Computed values

At the PBEsol ΔSCF on r²SCAN geometries level, a complex of a C dopant on a Si site and a C dopant on a Si site in β-silicon nitride (charge -2, atom: C with 3 N at 1.45 to 1.50 Å and 1 C at 1.54 Å, part of the defect) (remark: such values missed their lab check) shows a C 1s core-level binding energy shift relative to substitutional C on the Si site in charge state 0 of -2.60 eV.
According to LAK ΔSCF on r²SCAN geometries, an In atom (neighbours O at 2.08, 2.13, 2.19 and 2.22 Å; H at 1.80 Å; nearest metal Zn at 3.04 Å; 1.8 Å from the defect) at an O vacancy holding one H (charge +1; as H on metal; the missing O was bonded to 2 In, 1 Ga and 1 Zn; nearest metals In at 2.1 Å, Ga at 2.1 Å, In at 2.2 Å, Zn at 2.4 Å and Zn at 3.4 Å) in amorphous In-Ga-Zn oxide (In:Ga:Zn = 4:1:1) (remark: not checked against measurements; a learned potential made the glass; without the cell's charged background, about 0.2 eV higher per unit of positive charge) has an indium 3d core-level binding energy minus its mean value in the film without defects of 0.28 eV.
At the PBEsol on rescaled r²SCAN geometries level, interstitial He in orthorhombic NiSi (nickel monosilicide) (space group Pnma) (at 1 bar He, assuming no compound formation) (remark: not checked against measurements) shows a base-10 logarithm of the solid solubility of helium at 100 °C in atoms per matrix atom of -57.5, a base-10 logarithm of the solid solubility of helium at 400 °C in atoms per matrix atom of -34.9 and a base-10 logarithm of the solid solubility of helium at 800 °C in atoms per matrix atom of -24.5.
According to r²SCAN+rVV10, ZnO (wurtzite), Ca content 8.33% of cation sites ((0001) film, -1% epitaxial strain, one Zn44Ca4O48 SQS supercell) (remark: this method missed its lab check) has an ε∞ (E ⊥ c) of 4.19 and an electronic dielectric constant along [0001] of 4.29.
According to TASK, an O vacancy near the interface of orthorhombic Hf0.5Zr0.5O2(100) on amorphous SiO2 (within orthorhombic-phase Hf0.5Zr0.5O2 at a distance of 0.3 Å from interface 1) (remark: one site in one model; the same calculation in HSE06 missed its lab check) has a trap energy above the o-Hf0.5Zr0.5O2 valence band maximum, +2/0 transition of 3.46 eV, a trap energy above the o-Hf0.5Zr0.5O2 valence band maximum, 0/-1 transition of 4.62 eV and a trap energy above the o-Hf0.5Zr0.5O2 valence band maximum, -1/-2 transition of 4.49 eV.
According to rev-vdW-DF2, AlH3(N(CH3)3) adsorbed on Al-terminated RuAl(100) precovered with 2.5 acac per nm² (1.61 nm² cell, acac: acetylacetonate) has a net Bader charge of the adsorbate of -0.28 e, a change in work function due to adsorption of -0.24 eV and a highest-frequency harmonic mode of the adsorbate of 3064 cm-1.
At the transition-state theory on HSE06-D3(BJ)//r²SCAN+rVV10 level, the reaction O-H* + MoCl5 → O-MoCl4* + HCl at a full inhibitor layer of butanoic acid (bound by nPrCOOH + OH* → C4H7O2* + H2O; 4.5 per nm²), less one molecule per cell, on amorphous Al2O3 surface with an OH density of 7.2 nm⁻² (1.11 nm² surface unit cell, gas-phase pressure of 10 Pa) (remark: not checked against measurements; a surface atom is drawn up, over an unknown barrier; an unconfirmed saddle; one patch of a glass that a learned potential made; the reference layer relaxed to a lower form; the separated products may be too high; the slab has a lower form; with estimated vibrations) shows a lg(r_net / s⁻¹) per site, competing pathways excluded, T = 250 °C of -5.2, a lg(r_net / s⁻¹) per site, competing pathways excluded, T = 400 °C of -3.2 and a lg(r_net / s⁻¹) per site, competing pathways excluded, T = 550 °C of -2.6.
According to r²SCAN+rVV10, the reaction Zr* + 4 F* + 3 HCl(g) → Zr vacancy + ZrFCl3(g) + 3 HF(g) at a top Zr atom (originally bonded to 6 F) on amorphous ZrF4 (1.39 nm² surface cell) (remark: this method missed its lab check on which materials etch; one site of one small amorphous model) has an overall reaction energy, normalised to the number of atoms removed of 3.56 eV.
According to transition-state theory on ωB97M-V//PBE0-D3(BJ), the gas-phase reaction SbH2(nPr) → SbH + C3H8 (remark: not checked against measurements; the products need a change of spin) has a log10 k∞ (s⁻¹) at 200 °C of -6.6, a log10 k∞ (s⁻¹) at 300 °C of -3.1 and a log10 k∞ (s⁻¹) at 400 °C of -0.6.
According to r²SCAN on r²SCAN+rVV10 geometries, one N2 molecule in sp²-bonded a-BN (remark: not checked against measurements; the glass is a bond-switching model; for the intact gas, which may also react with the glass) has an E(host + gas) − E(host) − E(free gas) at the most stable site (median of 5 cells) of 0.00 eV.
At the rev-vdW-DF2 level, the band of the O-H stretch of hydrogen-bonded OH bonded to Si (3 modes per cell) at the reacting site before the step O-H* + SiMe3(NMe2) → O-SiMe3* + HNMe2 on OH-functionalized 4H-SiC(0001) with one group per top-layer Si atom (cell area 1.0 nm²) (remark: an idealized termination) shows a mean internuclear distance r of the bonds taking part in the stretch of 0.983 Å.
At the ωB97M-V/SMD//B3LYP-D4 with 12 explicit outer waters level, the aqueous equilibrium [Zn(H2O)6]²⁺ + C2H4N4 ⇌ [Zn(C2H4N4)(H2O)5]²⁺ + H2O (ligand, in any protonation state: 3-amino-1,2,4-triazole) (remark: this method missed its lab check; the method's mean absolute error on like measurements is 1.8 log units) shows a binding constant expressed as log10 K at 25 °C of 4.3 and a standard Gibbs free energy of reaction at 25 °C of -24.4 kJ mol⁻¹.
According to transition-state theory on rev-vdW-DF2 on r²SCAN+rVV10 geometries, one H2 molecule in P-doped amorphous SiO2 (PSG) with eight Si atoms for every P atom (simulation cell Si32P4O74) (remark: not checked against measurements; the glass is a bond-switching model; uncertain by an order of magnitude or more; a real film may be far more permeable) has a log10 P (P in mol m⁻¹ s⁻¹ Pa⁻¹, dilute gas, 25 °C, median of 5 cells) of -21.5, a log10 P (P in mol m⁻¹ s⁻¹ Pa⁻¹, dilute gas, 200 °C, median of 5 cells) of -18.4, a log10 P (P in mol m⁻¹ s⁻¹ Pa⁻¹, dilute gas, 400 °C, median of 5 cells) of -16.8 and a log10 P (P in mol m⁻¹ s⁻¹ Pa⁻¹, dilute gas, 900 °C, median of 5 cells) of -15.1.
At the rev-vdW-DF2//r²SCAN+rVV10 level, Pt(MeCp)Me3 adsorbed on fluorinated monoclinic ZrO2(-111), with 18.0 F per nm² (coverage 0.75 per nm², intact) (remark: not checked against measurements; the surface is metastable, as it has a lower form; a bond of the surface opens) shows an adsorption energy, defined as E(adsorbate/surface) − E(surface) − E(free adsorbate) of -0.58 eV.
According to transition-state theory on r²SCAN+rVV10, a lone Au adatom at a step of Cu(100) whose edge runs along a close-packed row (remark: this method missed its lab check on barriers) has a single-path rate of adatom descent at the step via the hopping mechanism at 25 °C of 0.032 s⁻¹, a single-path rate of adatom descent at the step via the hopping mechanism at 100 °C of 19 s⁻¹, a single-path rate of adatom descent at the step via the hopping mechanism at 250 °C of 28000 s⁻¹ and a single-path rate of adatom descent at the step via the hopping mechanism at 400 °C of 1.6e+06 s⁻¹.
According to rev-vdW-DF2, CCHCHCCHCC on the (110) surface of molybdenum (remark: this method missed its lab check) has a formation energy (reference species: CH4(g), H2(g)) of 5.74 eV.